Computed values

SrNiP in P-6m2, hexagonal
functional: r²SCAN
cell volume per atom: 20 Å³/atom

OsSbSe in P2_1/c, monoclinic
functional: r²SCAN
cell volume per atom: 20 Å³/atom